First-principles data

tetragonal Pd<sub>5</sub>Ni(101) surface (P4/mmm), 10.6 Å thick by HISS -> theoretical bandgap energy 0.00 eV
rhombohedral Rb<sub>4</sub>CdP<sub>2</sub> (R-3m) by r²SCAN -> theoretical bandgap energy 0.96 eV
Zn4Al (R-3m), (0001) surface, 10.9 Å film by HSEsol -> theoretical bandgap energy 0.00 eV
monoclinic Ca<sub>2</sub>AlBiO<sub>6</sub>(010) surface (P2<sub>1</sub>/c), 8.4 Å thick by r²SCAN -> theoretical bandgap energy 0.83 eV